Compound & Symmetry & Case & Theory & Remark & Result \\
\hline
rutile TiO2 & P42/mnm & Cu on Ti's site, net spin 3 μB at charge 0 and 2 μB at charge -1 & HISS & the same atoms are lower as another defect; depends on the cell's size; such values missed their lab check & vertical emission energy if radiative (electron capture at charge 0) 2.02 eV \\
Cu migration along the N-terminated Rh(111)/TiN(111) coincidence interface & - & 16:13 lattice match, 13.9° rotation, strains of -0.4% and -0.4% in TiN & r2SCAN & this method missed its lab check; an idealized interface & activation energy including any defect formation (along [-101]) 1.99 eV; activation energy including any defect formation (along [1-21]) 1.99 eV; activation energy in the easiest direction minus the bulk's -1.45 eV; activation energy in the easiest direction minus the bulk's, plus the segregation energy -1.94 eV \\
amorphous Ga-Zn mixed oxide with a molar Ga-to-Zn ratio of 1:2 & - & Zn atom (with a share of the trapped electrons; neighbours O at 1.97, 2.00 and 2.03 Å; nearest metal Ga at 2.37 Å; 2.61 Å from the defect) at interstitial H (charge -1; as a hydroxyl; nearest metals Zn at 2.4 Å, Zn at 2.5 Å, Zn at 2.6 Å, Zn at 2.6 Å and Ga at 3.2 Å) & HSE06 on r2SCAN geometries & such values missed their lab check; a learned potential made the glass; metals trap two of the electrons, and in HSE06 such forms are almost never as stable as charge +1; includes a lasting rearrangement of the glass & quadrupole coupling C_Q of ⁶⁷Zn 16.3 MHz; field-gradient asymmetry η 0.69 \\
Re (rhenium) & P6$_3$/mmc & substitutional Rh dopant (Rh$_\text{Re}$) & RPBE on r2SCAN geometries & not checked against measurements & solution energy (against bulk Rh) -0.48 eV \\
ZrSiO$_4$ (zirconium silicate) & I4$_1$/amd & interstitial H atom (H$_\text{i}$), charge 0, spin 1/2, about C1 symmetry, nucleus: O with 1 Si at 1.61 Å and 2 Zr at 2.19 Å, 2.19 Å from the atom with the most spin & HSE06 & this charge is never the stable one & principal ¹⁷O hyperfine value (smallest in size) 0.85 MHz; principal ¹⁷O hyperfine value (middle in size) 7.34 MHz; principal ¹⁷O hyperfine value (largest in size) 7.77 MHz; core-polarization part of the isotropic ¹⁷O hyperfine coupling 0.93 MHz \\
monoclinic zirconia & P2$_1$/c & O–Nb defect pair (O$_\text{i}$–Nb$_\text{Zr}$), lowest-energy configuration for each charge state & HSE06 & not checked against measurements & change in formation energy at a hydrostatic volume change of -1.5% (charge -1, Fermi level at the valence band top) -50 meV; change in formation energy at a hydrostatic volume change of +1.5% (charge -1, Fermi level at the valence band top) 70 meV; change in formation energy at -2% biaxial strain in the (001) plane (charge -1, Fermi level at the valence band top) -105 meV; change in formation energy at +2% biaxial strain in the (001) plane (charge -1, Fermi level at the valence band top) 170 meV; change in formation energy at -1% strain under uniaxial stress along [100] (charge -1, Fermi level at the valence band top) -59 meV; change in formation energy at +1% strain under uniaxial stress along [100] (charge -1, Fermi level at the valence band top) 70 meV \\
fluorine incorporated in place of oxygen in an amorphous Ga-Zn-O network (Ga-to-Zn ratio of 2 to 1) & - & - & r2SCAN & a learned potential made the glass; not checked against measurements & standard deviation over sites of the reaction energy of filling the O vacancy (from ½F2, charge 0 when empty and +1 when filled, Fermi level at the conduction band minimum) 0.42 eV; standard deviation over sites of the reaction energy of filling the O vacancy (from ½F2, charge +2 when empty and +1 when filled, Fermi level at the conduction band minimum) 0.47 eV \\
clean (100) face of silicon with p(2×2)-ordered buckled dimers & - & band of the Hf-N stretch of N bonded to two C and Hf (mixed with the rock of CH3 bonded to N; symmetric N-C stretch of CH3 bonded to N; the higher in wavenumber of 2 such; one mode per cell) at the reacting site after the step HfCp(NMe2)3 → Hf(C5H5)(NMe2)2* + NMe2*, cell area 1.2 nm² & PBEsol & not checked against measurements; the product may have lower forms & infrared intensity (per cell, field normal to the surface) 2.4 km/mol \\